Simulation summary

Calculations on ZnO (P63mc) with As on 2.78% of the Zn sites (1.2×10²¹ cm⁻³) (periodic array of neutral dopants, at the undoped r2SCAN lattice, site symmetry m, no spin-orbit coupling) with HSE06 on r²SCAN geometries (remark: not checked against measurements; another form is close in energy, and other methods may prefer it) yield a Fermi level above the conduction band edge of 1.018 eV.
With TASK on r²SCAN geometries, we obtain for Ge_Ga-substituted α-Ga2O3 (R-3c) at an Ge fraction of 1.56% on the Ga site, 6.5×10²⁰ cm⁻³ (without spin-orbit coupling, periodic arrangement of neutral dopant atoms, undoped bulk r2SCAN cell dimensions) (remark: not checked against measurements) a Fermi level above the conduction band edge of 0.815 eV.
Calculations on H-doped Zn2SnO4 (P4122), 3.12% H_O, 1.5×10²¹ cm⁻³ (supercell with periodic neutral dopants, first shell 3 Zn and 1 Sn, lattice vectors of the undoped host (r2SCAN), local symmetry 1, scalar-relativistic (no SOC)) with LAK on r²SCAN geometries (remark: not checked against measurements; the Fermi level is uncertain) yield a Fermi level above the conduction band edge of 1.067 eV.
Calculations on In2O3 (Ia-3) with Se on 6.25% of the In sites (1.9×10²¹ cm⁻³) (periodic array of neutral dopants, site beside 6 O, at the undoped r2SCAN lattice, site symmetry 1, no spin-orbit coupling) with LAK on r²SCAN geometries (remark: not checked against measurements; another form is close in energy, and other methods may prefer it) yield a Fermi level above the conduction band edge of 1.264 eV.